Computed values

compound, space group, system, theory, static k value, experiment
trigonal ZnMgO₂, "P3m1, #156", -, PBE, 7.9, -
hexagonal HCdOBr, "P6₃mc, #186", on the lattice of HCdOCl, PBE, 9.3, -
Al4PAs3, Cm, "-2.25% biaxial strain in the (001) plane, other dimensions held", PBEsol, 11.0, -
cubic Sn₃SiC₄, "P4̄3m, #215", -0.8% biaxial strain in the (001) plane, LDA, 12.7, -
4H-SiC, -, -1.6% biaxial strain in the (0001) plane, PBEsol, 10.5, "unstrained SiC (4H, P63mc): static permittivity = 9.7 (300 K)"
cubic CdRbF₃, -, -, r²SCAN, 11.9, -
rhombohedral GaSc₂YN₄, "R3m, #160", -, PBE, 59.0, -
niningerite (MgS), -, "+2% biaxial strain in the (001) plane, other dimensions held", PBEsol, 17.6, "unstrained MgS (rock salt, Fm-3m): static permittivity = 11"
tetragonal Al₂GaP₃, "I4̄m2, #119", -2% biaxial strain in the (100) plane, PBEsol, 11.1, -
NaI, Fm-3m, -, PBEsol, 7.2, static permittivity = 7.28 (298 K)
orthorhombic Si₂As₂O, "Cmc2₁, #36", -, PBE, 11.1, -
baddeleyite-type TiO₂, "P2₁/c, #14", -, PBEsol, 27.5, TiO2 (phase not stated): static permittivity = 100 (typical value)